Calculations on an O atom (bonded to 2 Ga and 1 Zn; 3.28 Å from the defect) at interstitial H (charge -1; as H on metal; nearest metals Zn at 1.6 Å, Zn at 1.7 Å, Zn at 2.5 Å, Zn at 2.9 Å and Zn at 3.1 Å) in amorphous InGaZnO4 of low density (5.53 g/cm³) with LAK on r²SCAN geometries (remark: such values missed their lab check; a learned potential made the glass; usually not the lowest form at this charge; includes a lasting rearrangement of the glass) yield a nuclear quadrupole coupling constant C_Q of ¹⁷O of 4.70 MHz.
Calculations on an O atom (bonded to 3 In and 1 Zn; 2.98 Å from the defect) at an O vacancy holding two H (charge 0; as two H on metals; the missing O was bonded to 2 In and 1 Zn; nearest metals In at 2.1 Å, In at 2.1 Å, Zn at 2.2 Å, In at 3.2 Å and Zn at 3.2 Å) in amorphous In-Ga-Zn-O (In:Ga:Zn = 5:1:3) with LAK on r²SCAN geometries (remark: such values missed their lab check; a learned potential made the glass; the sign means little, as η is near 1) yield a nuclear quadrupole coupling constant C_Q of ¹⁷O of 1.99 MHz.